PBEsol run on AlGaIn2N4 [Pm], -1% uniaxial deformation along [001] finished: atomic volume = 13 Å3/atom